| Formula | System | Method | Remark | Bond length Ru-H [Å] | Shortest bond length Ru-Ru [Å] | Longest bond length Ru-Ru [Å] |
|---|---|---|---|---|---|---|
| adsorbate-free Ru(0001) | surface Ru atom (bonded to H and 9 Ru; level with the adsorbate-free surface's top heavy atom) beside intact adsorbed W(NtBu)2(NMe2)2, adsorbed at an areal density of 0.63/nm² | r²SCAN+rVV10 | partly dissociated, with a bond stretched by over 18%; at best metastable, as a reacted form is lower | 2.04 | 2.56 | 2.75 |